DFT results

Crystal & Case & Method & Remark & Result \\
\hline
wurtzite Al₀.₆₇Sc₀.₃₃N(0001) capacitor with short-circuited Pt(111) electrodes & 8 cation planes thick, ordered alloy with zigzag chains of the rarer cation, at -1% biaxial strain, fcc Pt strained to fit the film, abrupt single-domain model, at the interface that the polarization points away from & r²SCAN+rVV10 & not checked against measurements & film–electrode spacing, measured from the outermost cations to the first electrode plane 2.60 angstrom; corrugation of the electrode plane nearest the film 0.42 angstrom; electrode Bader charge (half nearest the interface) 0.71 e/nm²; average net Bader charge of the outermost N in the film -1.81 e; largest outward offset of the film's N from its terminal cation layer 0.51 angstrom \\
P4mm BaTiO₃(001) slab between two SrO-terminated SrRuO₃(001) electrodes held at the same potential & 17 cation planes thick, ending in TiO2, cubic perovskite SrRuO3 strained to fit the film, abrupt single-domain model, with Hf in place of all the outermost cations at its top interface, polarized toward the top interface, at the interface that the polarization points away from & r²SCAN+rVV10 & not checked against measurements & film–electrode spacing, measured from the outermost cations to the first electrode plane 1.95 angstrom; corrugation of the electrode plane nearest the film 0.07 angstrom; electrode Bader charge (half nearest the interface) 1.62 e/nm²; average net Bader charge of the outermost O in the film -1.31 e; largest outward offset of the film's O from its terminal cation layer 0.10 angstrom \\
MFM capacitor of o-phase (Pca21) Hf₀.₅Zr₀.₅O₂ (001) with its TaN(001) top and bottom electrodes shorted & 8 cation planes thick, ordered alloy, rock-salt TaN strained to fit the film, abrupt single-domain model, polarization counted from cubic fluorite, at the interface that the polarization points away from & r²SCAN+rVV10 & not checked against measurements; the electrode is strained by up to 6.9%; the film reconstructed here & film–electrode spacing, measured from the outermost cations to the first electrode plane 2.72 angstrom; corrugation of the electrode plane nearest the film 0.40 angstrom; electrode Bader charge (half nearest the interface) 2.05 e/nm²; average net Bader charge of the outermost O in the film -1.33 e; largest outward offset of the film's O from its terminal cation layer 0.89 angstrom \\
capacitor at V = 0 (film: wurtzite AlN (0001), both electrodes: NiSi₂ (001) with Ni termination) & 8 cation planes thick, fluorite-type NiSi2 strained to fit the film, abrupt single-domain model, at the interface that the polarization points toward & r²SCAN+rVV10 & not checked against measurements; an electrode reconstructed & film–electrode spacing, measured from the outermost cations to the first electrode plane 1.77 angstrom; corrugation of the electrode plane nearest the film 0.37 angstrom; electrode Bader charge (half nearest the interface) -5.22 e/nm²; average net Bader charge of the outermost N in the film -2.36 e; largest outward offset of the film's N from its terminal cation layer -0.55 angstrom \\
a shorted capacitor of tetragonal (P4mm) PbTiO3 (001) between Pt(001) electrodes & 21 cation planes thick, ending in PbO, fcc Pt strained to fit the film, abrupt single-domain model, at the interface that the polarization points toward & r²SCAN+rVV10 & not checked against measurements & film–electrode spacing, measured from the outermost cations to the first electrode plane 2.68 angstrom; corrugation of the electrode plane nearest the film 0.05 angstrom; electrode Bader charge (half nearest the interface) -2.10 e/nm²; average net Bader charge of the outermost O in the film -1.16 e; largest outward offset of the film's O from its terminal cation layer -0.48 angstrom \\
short-circuited Mo(110)/Hf₀.₅Zr₀.₅O₂(001)/Mo(110) capacitor with a polar Pca2_1 film & 8 cation planes thick, ordered alloy, bcc Mo strained to fit the film, abrupt single-domain model, polarization counted from cubic fluorite, with 1/6 O removed for each outermost cation at its top interface, polarized away from the top interface, at the interface that the polarization points away from & r²SCAN+rVV10 & not checked against measurements & film–electrode spacing, measured from the outermost cations to the first electrode plane 2.77 angstrom; corrugation of the electrode plane nearest the film 0.29 angstrom; electrode Bader charge (half nearest the interface) 1.82 e/nm²; average net Bader charge of the outermost O in the film -1.25 e; largest outward offset of the film's O from its terminal cation layer 1.34 angstrom \\
short-circuited Ir(111)/ZrO₂(001)/Ir(111) capacitor with a polar Pca2_1 film & 8 cation planes thick, fcc Ir strained to fit the film, abrupt single-domain model, polarization counted from cubic fluorite, at the interface that the polarization points away from & r²SCAN+rVV10 & not checked against measurements; the electrode is strained by up to 6.2%; the film reconstructed here & film–electrode spacing, measured from the outermost cations to the first electrode plane 3.12 angstrom; corrugation of the electrode plane nearest the film 0.15 angstrom; electrode Bader charge (half nearest the interface) 1.07 e/nm²; average net Bader charge of the outermost O in the film -1.15 e; largest outward offset of the film's O from its terminal cation layer 1.18 angstrom \\
FE BaTiO₃ (tetragonal, P4mm, (001) orientation) between the Rh-terminated faces of two RhAl(001) electrodes shorted together & 17 cation planes thick, ending in BaO, CsCl-type RhAl strained to fit the film, abrupt single-domain model, at the interface that the polarization points away from & r²SCAN+rVV10 & not checked against measurements; the electrode is strained by up to 5.7% & film–electrode spacing, measured from the outermost cations to the first electrode plane 2.59 angstrom; corrugation of the electrode plane nearest the film 0.24 angstrom; electrode Bader charge (half nearest the interface) 0.80 e/nm²; average net Bader charge of the outermost O in the film -1.24 e; largest outward offset of the film's O from its terminal cation layer 0.34 angstrom \\
NiSi₂(001)/Pca2_1-ZrO₂(001)/NiSi₂(001) junction in short circuit with Ni termination of both electrodes & 8 cation planes thick, fluorite-type NiSi2 strained to fit the film, abrupt single-domain model, polarization counted from cubic fluorite, at the interface that the polarization points away from & r²SCAN+rVV10 & not checked against measurements; the electrode is strained by up to 5.8% & film–electrode spacing, measured from the outermost cations to the first electrode plane 2.85 angstrom; corrugation of the electrode plane nearest the film 0.00 angstrom; electrode Bader charge (half nearest the interface) 1.95 e/nm²; average net Bader charge of the outermost O in the film -1.23 e; largest outward offset of the film's O from its terminal cation layer 1.22 angstrom \\
a shorted capacitor of tetragonal (P4mm) PbTiO3 (001) between SrO-ended SrRuO3(001) electrodes & 17 cation planes thick, ending in TiO2, cubic perovskite SrRuO3 strained to fit the film, abrupt single-domain model, with Al in place of all the outermost cations at its top interface, polarized toward the top interface, reached by spontaneous reversal from the opposite polarity, at the interface that the polarization points toward & r²SCAN+rVV10 & not checked against measurements; the film reconstructed here & film–electrode spacing, measured from the outermost cations to the first electrode plane 1.85 angstrom; corrugation of the electrode plane nearest the film 0.06 angstrom; electrode Bader charge (half nearest the interface) 1.24 e/nm²; average net Bader charge of the outermost O in the film -1.53 e; largest outward offset of the film's O from its terminal cation layer -0.04 angstrom \\
P4mm KNbO₃(001) slab between two SrO-terminated SrVO₃(001) electrodes held at the same potential & 17 cation planes thick, ending in NbO2, cubic perovskite SrVO3 strained to fit the film, abrupt single-domain model, at the interface that the polarization points away from & r²SCAN+rVV10 & not checked against measurements & film–electrode spacing, measured from the outermost cations to the first electrode plane 2.08 angstrom; corrugation of the electrode plane nearest the film 0.05 angstrom; electrode Bader charge (half nearest the interface) 0.70 e/nm²; average net Bader charge of the outermost O in the film -1.29 e; largest outward offset of the film's O from its terminal cation layer 0.17 angstrom \\
short-circuited Ru(0001)/Hf₀.₅Zr₀.₅O₂(111)/Ru(0001) capacitor with a polar Pca2_1 film & 6 cation planes thick, ordered alloy, hcp Ru strained to fit the film, abrupt single-domain model, polarization counted from cubic fluorite, with Si in place of all the outermost cations at its top interface, polarized toward the top interface, at the interface that the polarization points toward & r²SCAN+rVV10 & not checked against measurements; the film became distorted at an interface; the film reconstructed here & film–electrode spacing, measured from the outermost cations to the first electrode plane 2.76 angstrom; corrugation of the electrode plane nearest the film 0.10 angstrom; electrode Bader charge (half nearest the interface) 1.28 e/nm²; average net Bader charge of the outermost O in the film -1.54 e; largest outward offset of the film's O from its terminal cation layer 1.15 angstrom \\
MFM capacitor of o-phase (Pca21) HfO₂ (001) with its TaN(001) top and bottom electrodes shorted & 8 cation planes thick, rock-salt TaN strained to fit the film, abrupt single-domain model, polarization counted from cubic fluorite, at the interface that the polarization points away from & r²SCAN+rVV10 & not checked against measurements; the electrode is strained by up to 6.4%; an electrode reconstructed & film–electrode spacing, measured from the outermost cations to the first electrode plane 3.04 angstrom; corrugation of the electrode plane nearest the film 0.15 angstrom; electrode Bader charge (half nearest the interface) 2.57 e/nm²; average net Bader charge of the outermost O in the film -1.30 e; largest outward offset of the film's O from its terminal cation layer 1.30 angstrom \\
a shorted capacitor of wurtzite AlN (0001) between IrAl(110) electrodes & 8 cation planes thick, CsCl-type IrAl strained to fit the film, abrupt single-domain model, at the interface that the polarization points toward & r²SCAN+rVV10 & not checked against measurements; the electrode is strained by up to 5.8% & film–electrode spacing, measured from the outermost cations to the first electrode plane 2.49 angstrom; corrugation of the electrode plane nearest the film 0.19 angstrom; electrode Bader charge (half nearest the interface) -5.19 e/nm²; average net Bader charge of the outermost N in the film -2.39 e; largest outward offset of the film's N from its terminal cation layer -0.52 angstrom \\
a shorted capacitor of polar (Pca21) Hf0.5Zr0.5O2 (001) between W(111) electrodes & 8 cation planes thick, ordered alloy, bcc W strained to fit the film, abrupt single-domain model, polarization counted from cubic fluorite, at the interface that the polarization points away from & r²SCAN+rVV10 & not checked against measurements; the electrode is strained by up to 6.7% & film–electrode spacing, measured from the outermost cations to the first electrode plane 2.95 angstrom; corrugation of the electrode plane nearest the film 0.18 angstrom; electrode Bader charge (half nearest the interface) 2.63 e/nm²; average net Bader charge of the outermost O in the film -1.27 e; largest outward offset of the film's O from its terminal cation layer 1.73 angstrom \\
shorted capacitor of monoclinic (P21/c) ZrO2 (001) between Si-ended CoSi2(001) electrodes & 8 cation planes thick, clamped to the polar phase's lattice, twofold axis a along the polar phase's long axis, fluorite-type CoSi2 strained to fit the film, abrupt single-domain model, at the narrower of its two interfaces & r²SCAN+rVV10 & not checked against measurements; the film reconstructed here & film–electrode spacing, measured from the outermost cations to the first electrode plane 2.62 angstrom; corrugation of the electrode plane nearest the film 0.13 angstrom; electrode Bader charge (half nearest the interface) 2.73 e/nm²; average net Bader charge of the outermost O in the film -1.50 e; largest outward offset of the film's O from its terminal cation layer 0.99 angstrom \\
orthorhombic (Pca2_1) Hf₀.₅Zr₀.₅O₂(001) ferroelectric capacitor with Ti-terminated TiN(111) electrodes at zero bias & 8 cation planes thick, ordered alloy, at -2% biaxial strain, rock-salt TiN strained to fit the film, abrupt single-domain model, polarization counted from cubic fluorite, at the interface that the polarization points away from & r²SCAN+rVV10 & not checked against measurements & film–electrode spacing, measured from the outermost cations to the first electrode plane 2.78 angstrom; corrugation of the electrode plane nearest the film 0.18 angstrom; electrode Bader charge (half nearest the interface) 6.04 e/nm²; average net Bader charge of the outermost O in the film -1.41 e; largest outward offset of the film's O from its terminal cation layer 1.68 angstrom \\
short-circuited metal-insulator-metal stack of hexagonal wurtzite Al₀.₆₇Sc₀.₃₃N(0001) with SrO-terminated SrIrO₃(001) on both sides & 8 cation planes thick, ordered alloy with zigzag chains of the rarer cation, cubic perovskite SrIrO3 strained to fit the film, single domain, polarity named as it started, at the interface that the polarization points away from & r²SCAN+rVV10 & not checked against measurements; the electrode is strained by up to 5.1%; the film didn't stay uniform, so its phase and any polarization are only the starting ones; an electrode reconstructed; an interface reacted; the film reconstructed here & film–electrode spacing, measured from the outermost cations to the first electrode plane 2.72 angstrom; corrugation of the electrode plane nearest the film 0.63 angstrom; electrode Bader charge (half nearest the interface) -1.58 e/nm²; average net Bader charge of the outermost N in the film -1.72 e; largest outward offset of the film's N from its terminal cation layer 0.55 angstrom \\
wurtzite AlN(0001) capacitor with Ru(0001) electrodes under short-circuit boundary conditions & 8 cation planes thick, hcp Ru strained to fit the film, abrupt single-domain model, at the interface that the polarization points away from & r²SCAN+rVV10 & not checked against measurements & film–electrode spacing, measured from the outermost cations to the first electrode plane 2.64 angstrom; corrugation of the electrode plane nearest the film 0.05 angstrom; electrode Bader charge (half nearest the interface) 2.92 e/nm²; average net Bader charge of the outermost N in the film -2.08 e; largest outward offset of the film's N from its terminal cation layer 0.61 angstrom \\
FE BaTiO₃ (tetragonal, P4mm, (001) orientation) between the Ir-terminated faces of two IrAl(001) electrodes shorted together & 17 cation planes thick, ending in BaO, CsCl-type IrAl strained to fit the film, abrupt single-domain model, at the interface that the polarization points toward & r²SCAN+rVV10 & not checked against measurements; the electrode is strained by up to 6.2% & film–electrode spacing, measured from the outermost cations to the first electrode plane 3.17 angstrom; corrugation of the electrode plane nearest the film 0.01 angstrom; electrode Bader charge (half nearest the interface) -2.12 e/nm²; average net Bader charge of the outermost O in the film -1.22 e; largest outward offset of the film's O from its terminal cation layer -0.20 angstrom \\
a shorted capacitor of wurtzite Al0.67Sc0.33N (0001) between Ti-ended TiN(111) electrodes & 8 cation planes thick, ordered alloy with zigzag chains of the rarer cation, at +1% biaxial strain, rock-salt TiN strained to fit the film, abrupt single-domain model, at the interface that the polarization points toward & r²SCAN+rVV10 & not checked against measurements & film–electrode spacing, measured from the outermost cations to the first electrode plane 2.59 angstrom; corrugation of the electrode plane nearest the film 0.21 angstrom; electrode Bader charge (half nearest the interface) 0.20 e/nm²; average net Bader charge of the outermost N in the film -2.23 e; largest outward offset of the film's N from its terminal cation layer -0.49 angstrom \\
short-circuited Nb(110)/HfO₂(001)/Nb(110) capacitor with a polar Pca2_1 film & 8 cation planes thick, bcc Nb strained to fit the film, abrupt single-domain model, polarization counted from cubic fluorite, at the interface that the polarization points toward & r²SCAN+rVV10 & not checked against measurements & film–electrode spacing, measured from the outermost cations to the first electrode plane 2.67 angstrom; corrugation of the electrode plane nearest the film 0.65 angstrom; electrode Bader charge (half nearest the interface) 0.90 e/nm²; average net Bader charge of the outermost O in the film -1.33 e; largest outward offset of the film's O from its terminal cation layer 1.18 angstrom \\
FE KNbO₃ (tetragonal, P4mm, (001) orientation) between the Rh-terminated faces of two RhAl(001) electrodes shorted together & 17 cation planes thick, ending in KO, CsCl-type RhAl strained to fit the film, abrupt single-domain model, at the interface that the polarization points toward & r²SCAN+rVV10 & not checked against measurements; the electrode is strained by up to 5.6% & film–electrode spacing, measured from the outermost cations to the first electrode plane 2.51 angstrom; corrugation of the electrode plane nearest the film 0.21 angstrom; electrode Bader charge (half nearest the interface) 0.88 e/nm²; average net Bader charge of the outermost O in the film -1.14 e; largest outward offset of the film's O from its terminal cation layer 0.23 angstrom \\
tetragonal PbZr₀.₅Ti₀.₅O₃(001) thin film (space group P4mm) with platinum (001) top and bottom electrodes shorted together & 17 cation planes thick, ending in PbO, ordered alloy, fcc Pt strained to fit the film, abrupt single-domain model, at the interface that the polarization points toward & r²SCAN+rVV10 & not checked against measurements & film–electrode spacing, measured from the outermost cations to the first electrode plane 2.61 angstrom; corrugation of the electrode plane nearest the film 0.07 angstrom; electrode Bader charge (half nearest the interface) -1.76 e/nm²; average net Bader charge of the outermost O in the film -1.20 e; largest outward offset of the film's O from its terminal cation layer -0.29 angstrom \\